DFT results

## Ba$_{2}$InO$_{3}$F (P4/nmm), F vacancy (V$_{\mathrm{F}}$), at the chemical potential limit most favorable to the defect
r²SCAN with HSE06 band edges results
remark: further charges may be stable
formation energy with Fermi level at valence band top (charge +1): -1.67 eV
formation energy with Fermi level at valence band top (charge 0): 0.99 eV
formation energy with Fermi level at valence band top (charge -1): 4.27 eV

## ScSbSe$_{3}$ (R3m), Mg incorporated on the Sc sublattice (Mg$_{\mathrm{Sc}}$), at the chemical potential limit most favorable to the defect
r²SCAN+rVV10 with HSE06 band edges results
formation energy with Fermi level at valence band top (charge 0): 0.41 eV
formation energy with Fermi level at valence band top (charge -1): 0.41 eV

## Sr$_{2}$ZnSi$_{2}$O$_{7}$ (P$\bar{4}$2$_{1}$m), Li incorporated on the Zn sublattice (Li$_{\mathrm{Zn}}$), at the chemical potential limit most favorable to the defect
r²SCAN with HSE06 band edges results
remark: further charges may be stable
formation energy with Fermi level at valence band top (charge 0): 1.54 eV
formation energy with Fermi level at valence band top (charge -1): 2.97 eV

## Mg$_{3}$TeO$_{6}$ (R$\bar{3}$), Sb incorporated on the Te sublattice (Sb$_{\mathrm{Te}}$), 3a site at x = 0, y = 0, z = 0, growth conditions giving the lowest defect formation energy
r²SCAN with HSE06 band edges results
remark: further charges may be stable
formation energy with Fermi level at valence band top (charge +1): 2.04 eV
formation energy with Fermi level at valence band top (charge 0): 1.63 eV
formation energy with Fermi level at valence band top (charge -1): 3.14 eV

## C$_{3}$H$_{4}$BN$_{2}$Cl$_{3}$ (P$\bar{1}$), O incorporated on the Cl sublattice (O$_{\mathrm{Cl}}$), Wyckoff position 2i (0.26, 0.25, 0.94), chemical potentials set by the decomposition products
r²SCAN+rVV10 with HSE06 band edges results
formation energy with Fermi level at valence band top (charge +1): 2.08 eV
formation energy with Fermi level at valence band top (charge 0): 2.79 eV
formation energy with Fermi level at valence band top (charge -1): 4.12 eV

## InGaO$_{3}$ (R$\bar{3}$), H in an interstitial position (H$_{\mathrm{i}}$), at the chemical potential limit most favorable to the defect
r²SCAN with HSE06 band edges results
formation energy with Fermi level at valence band top (charge +1): -1.96 eV
formation energy with Fermi level at valence band top (charge 0): 1.44 eV

## orthorhombic SiSe$_{2}$, Cr incorporated on the Si sublattice (Cr$_{\mathrm{Si}}$), at the chemical potential limit most favorable to the defect
r²SCAN+rVV10 with HSE06 band edges results
remark: further charges may be stable
formation energy with Fermi level at valence band top (charge +1): 1.13 eV
formation energy with Fermi level at valence band top (charge 0): 1.45 eV
formation energy with Fermi level at valence band top (charge -1): 2.63 eV
formation energy with Fermi level at valence band top (charge -2): 5.76 eV

## defect-spinel Al$_{2}$S$_{3}$, S interstitial (S$_{\mathrm{i}}$), at the chemical potential limit most favorable to the defect
r²SCAN with HSE06 band edges results
remark: further charges may be stable
formation energy with Fermi level at valence band top (charge 0): 2.41 eV
formation energy with Fermi level at valence band top (charge -1): 5.44 eV
formation energy with Fermi level at valence band top (charge -2): 7.12 eV